crystal & symmetry & method & enthalpy of formation [eV/atom] \\
\hline
Li2Ti3S6 & C2/m & r²SCAN & -1.61 \\
YAmN2 & R-3m & r²SCAN & -1.60 \\
CaMgTi2O6 & R3 & r²SCAN & -3.31 \\
CsTiI2Cl & Cmcm & r2SCAN+U+rVV10 & -1.62 \\
Y5Pa2O12 & C2/m & r²SCAN & -3.68 \\
Ca3MgP & P21/m & r2SCAN+rVV10 & -0.67 \\
Sr2Ag2SbP & P-6m2 & r2SCAN+rVV10 & -0.84 \\
MnSiS4 & C2/m & r2SCAN+rVV10 & -0.74 \\
KGaAl2Br8 & R-3 & r2SCAN+rVV10 & -1.28 \\
ScIrGa3 & Pm-3m & r²SCAN & -0.70 \\
PuWC2 & Pnma & r²SCAN & -0.29 \\
BaC2O4 (barium oxalate) & P-1 & r²SCAN & -1.97 \\
Ba3Pb2(BO3)3Cl & C2221 & r²SCAN & -2.60 \\
MnPd8Au2 & C2/m & r²SCAN & -0.18 \\
CsUCl6 & R-3m & r2SCAN+U & -2.03 \\
NdCdGa & P-62m & r²SCAN & -0.61 \\
RbK3Au2Bi2 & Pm & r2SCAN+rVV10 & -0.49 \\
BaAg2Sn2 & P4/nmm & r²SCAN & -0.41 \\
Pd2RuO6 & P42/mnm & r²SCAN & -0.71 \\
ScRu2Sb & Fm-3m & r²SCAN & -0.66 \\
Cu3(TeO3)Cl3 & P-1 & r2SCAN+U & -0.90 \\
Ti5NbRh6 & Immm & r²SCAN & -0.79 \\
TlBa2LaO5 & Cmc21 & r²SCAN & -2.50 \\
C8H26Br6O4S4Te & P-1 & r2SCAN+rVV10 & -0.36 \\